Calculations on MnN4H8Cl2 in C2/m with DFT-r2SCAN yield a maximum local spin moment of 4.444 Bohr magnetons. With HSE12s, we obtain for the (11-20) surface of PbMn2O6 in P-31m (9.8 Å film) (remark: not the ground state) a maximum local spin moment of 2.776 Bohr magnetons. With DFT-HSE06, we obtain for a neutral vacant Sb site (Va(Sb)) (11-fold site) in Cs2Sb in Pnma (supercell size: 48 atoms) (remark: doubtful: the result may have an error that comes from the set-up or the analysis) a maximum local spin moment of 0.097 Bohr magnetons. With DFT-PBEsol, we obtain for a Zr atom occupying an Y lattice site (Zr(Y)) in double perovskite Ba2YOsO6 (1 out of 4) (remark: not the ground state; doubtful: differences from other cells or methods may come from unequal k-meshes, smearings or other settings) a maximum local spin moment of 1.091 Bohr magnetons. With HSE12, we obtain for the corundum-type V2O3(10-11) surface (6.0-Å-thick slab) a maximum local spin moment of 1.692 Bohr magnetons. Calculations on CoSnF6 in R-3 with DFT (LDA) yield a maximum local spin moment of 2.751 Bohr magnetons. Calculations on KLiRhF6 in P312 with TASK yield a maximum local spin moment of 0.777 Bohr magnetons. Calculations on the CuNb2O6(100) surface in P-1 (10.9-Å-thick slab) with DFT-PBEsol (remark: not the ground state) yield a maximum local spin moment of 0.599 Bohr magnetons.